Computed values

We ran r2SCAN+rVV10 shifted to the HSE06 gap on Rb2BaCdP2 [Pmc21, #26] and found that its calculated onset–gap separation (E_onset − E_gap) is 0.36 eV, its photon energy at which the direct absorption coefficient reaches 10 μm⁻¹ is 2.11 eV, its α_direct at λ = 589 nm is 9.8 per μm and its ideal solar cell efficiency for a 0.5 μm thick absorber with direct absorption only is 18.6 %. We ran DFT (r2SCAN) on SrRhIrO6 [P312, #149] and found that its E_above_hull is 26 meV per atom, its cohesion energy is 4.88 eV atom⁻¹, its ρ_calc is 6.35 g/cm3 and its formation enthalpy with spin-orbit coupling is -1.401 eV atom⁻¹. When KMgH2F [P4/mmm, #123] is calculated with DFT (r2SCAN), the 3p orbital population per K atom (occupied states) is 6.0, the occupied K 3p band center relative to the valence band maximum is -12.89 eV, the 1s orbital population per H atom (occupied states) is 1.6, the occupied H 1s band center relative to the valence band maximum is -1.87 eV, the 2p orbital population per F atom (occupied states) is 5.8 and the occupied F 2p band center relative to the valence band maximum is -5.03 eV. When FeTi3V2(PO4)6 [R3, #146] is calculated with r2SCAN+U, the Bader partial charge averaged over Fe sites is 1.60 e, the Bader partial charge averaged over Ti sites is 2.47 e, the Bader partial charge averaged over V sites is 1.66 e, the Bader partial charge averaged over P sites is 3.90 e and the Bader partial charge averaged over O sites is -1.49 e. We ran DFT (r2SCAN) on Co5PdPt2 [I4/mmm] and found that its principal component of the electric field gradient at the palladium site is 4.00 ×10²¹ V/m², its EFG asymmetry parameter η at the Pd site is 0.00, its size of the Pd NMR quadrupolar coupling C_Q is 63.8 MHz and its max. NQR freq. (Pd) is 19.1 MHz. We ran DFT (r2SCAN) on Zr4PdPt [Cmmm] and found that its Zr 4d partial density of states at the Fermi level per eV per Zr atom is 0.50, its Pd 4d partial density of states at the Fermi level per eV per Pd atom is 0.18 and its Pt 5d partial density of states at the Fermi level per eV per Pt atom is 0.21. When Sr2PbMnO6 [P21/c, #14] is calculated with r2SCAN+U, the electron effective mass along b is 0.71 m0, the electron mass 5° off the c-axis is 0.78 m0 and the electron effective mass m* along a direction tilted 5° from the reciprocal axis a* is 0.86 m0. When Rb2UCl5F [Cm] is calculated with r2SCAN+U, the hole eff. mass (b direction) is 15 m0 and the m_h* (5° from a*) is 42 m0. When La4Pd12Zn [Im-3m, #229] is calculated with DFT (r2SCAN) (remark: metallic, and in good metals electrons carry most of the heat), the Pugh ratio (K/G) is 3.57, the longitudinal elastic wave velocity (v_l) is 4.07 km/s, the shear wave velocity is 1.84 km/s, the average sound velocity is 2.07 km/s, the Debye temperature is 233 K and the minimum lattice thermal conductivity κ_min is 0.61 W/m·K. When C9H6FNO3S [P-1, #2] is calculated with r2SCAN+rVV10, the 2p orbital population per C atom (occupied states) is 2.8, the occupied C 2p band center relative to the valence band maximum is -4.41 eV, the 1s orbital population per H atom (occupied states) is 0.7, the occupied H 1s band center relative to the valence band maximum is -5.50 eV, the 2p orbital population per O atom (occupied states) is 4.5 and the occupied O 2p band center relative to the valence band maximum is -4.70 eV. When Na3Fe2SbO6 [C2/m, #12] is calculated with hybrid DFT (HSE06), the calculated energy band gap is 2.24 eV. We ran r2SCAN+rVV10 on C9H8CuN4O3 [P-1] and found that its width of the fully spin-polarized energy window below the VBM is 0.12 eV and its absolute difference between majority- and minority-spin CBM energies is 0.67 eV.